First-principles data

| Compound | Space group | Case | Theory | Remark | Result |
|---|---|---|---|---|---|
| cubic Co4 Rh1 Ta1 | #216 | - | r2SCAN meta-GGA | - | D(E) averaged from about 0.4 eV below to about 0.4 eV above EF 1.030 states/eV per atom; spin polarization near EF -59.69 %; max. atomic spin moment ms 1.869 μB |
| Ba3SrSeTe3 | Amm2 | - | DFT (PBEsol) | doubtful | electron effective mass 0.36 m_e |
| ErIr2Si2 | I4/mmm | (100) surface, 4.0 Å film | DFT (PBEsol) | - | WF 4.47 eV |
| monoclinic Pb1 Sn5 Te6 (010) surface | #12 | t_film = 20.1 Å | SCAN | - | E_vac − E_VBM 4.46 eV |
| orthorhombic Ge4 Mo2 Si2 W1 (100) surface | #42 | t_film = 9.2 Å | HSE06 hybrid DFT | - | calculated VBM–CBM gap 0.00 eV |
| monoclinic Nb1 S10 W4 | #8 | sheet, 2 monolayers | HSE12s | - | D(E) averaged from about 0.2 eV below to about 0.2 eV above EF 0.204 states/eV per atom |
| L12 TiPt3 | #221 | titanium-site iron (Fe_Ti), 1 out of 8 | r2SCAN meta-GGA | doubtful | D(E) averaged from about 0.4 eV below to about 0.4 eV above EF 0.524 states/eV per atom |
| Li2NiCuO4 | P2/m | Ag substituting for Ni, 1 in 4 | r2SCAN meta-GGA | - | unit-cell parameter a 5.014 angstrom; cell length b 2.787 angstrom; length of lattice vector c 5.081 angstrom; average bond length at the dopant site (6 nearest neighbors) 2.067 angstrom; per-atom volume change ΔV/V0 3.191 % |
| PdGeBi | C2/m | (100) surface, 8.8 Å film | HISS | - | WF 4.45 eV |
| hexagonal Cu6 Mg1 Zn6 (10-11) surface | #191 | t_film = 7.6 Å | r2SCAN meta-GGA | - | surface energy 1.38 J m⁻² |
| rhombohedral Cd4 Mg1 S2 Te3 (11-20) surface | #160 | t_film = 8.8 Å | BEEF-vdW | - | E_vac − E_VBM 5.78 eV |
| cubic KTaO3 | - | tantalum-site germanium (Ge_Ta), 1 out of 7 | r2SCAN meta-GGA | - | substitution energy E_sub 7.41 eV |
| trigonal C2 Hf1 S2 Sc3 | #156 | sulfur-site phosphorus (P_S) (next to 3 Hf and 3 Sc), 1 out of 8 | PET-MAD-S 1.6 (machine-learned potential) | - | substitution energy E_sub 1.51 eV |
| L12 AuCu3 | Pm-3m | Si substituting for Cu, 1 in 24 | r2SCAN meta-GGA | - | D(E) averaged from about 0.4 eV below to about 0.4 eV above EF 0.284 states/eV per atom |
| tetragonal Al2 Co3 Ga1 | #123 | - | MACE-MPA-0 (machine-learned potential) | - | K0 186 GPa |
| tetragonal Ba2 Cu1 O6 W1 | #139 | neutral missing barium atom (v_Ba), 30-site supercell | r2SCAN meta-GGA | - | mean outward displacement of first-shell atoms from the defect site -0.008 angstrom; largest displacement of a host atom 0.338 angstrom |
| tetragonal As1 Bi1 Ga2 (110) surface | #122 | t_film = 6.4 Å | SevenNet-l3i5 (machine-learned potential) | - | surface energy 0.38 J m⁻² |
| orthorhombic Au2 Mn1 Ni6 Pd3 | #25 | - | MACE-MPA-0 (machine-learned potential) | - | Voigt–Reuss–Hill shear modulus 35.09 GPa; VRH-averaged elastic modulus E 97.99 GPa; highest zone-center phonon frequency of the computed cell 252.3 1/cm; energy of mixing ΔE_mix (reference states: MnPd5Ni6 and MnAu5Ni6, both in space group Pmm2) 3.930 meV/atom; Voigt-Reuss-Hill Poisson ratio ν_VRH 0.396; longitudinal wave speed cL in a polycrystal 4.238 km s⁻¹ |
| Pt4Ni3Ga | I4/mmm | (100) surface, 7.7 Å film | HSE12s | - | calculated VBM–CBM gap 0.00 eV |
| Nb2Si3C5 | P3m1 | - | DFT (PBEsol) | - | D(E) averaged from about 0.4 eV below to about 0.4 eV above EF 0.346 states/eV per atom |
| Y2RhSi3 | P63/mmc | Hf substituting for Y (next to 12 Si), 1 in 8 | DFT (PBEsol) | - | substitution energy E_sub 0.88 eV |
| Zr2PdAl | P4/mmm | (110) surface, 8.5 Å film | HSE06 hybrid DFT | - | WF 3.81 eV |
| trigonal Cd5 In1 Pd2 | #156 | - | PET-OMat-S (machine-learned potential) | - | θD from elastic constants 192.3 K |
| Ba1 Ga3 Mg1 | - | (100) film, ~14 Å thick | HISS | - | WF 3.48 eV |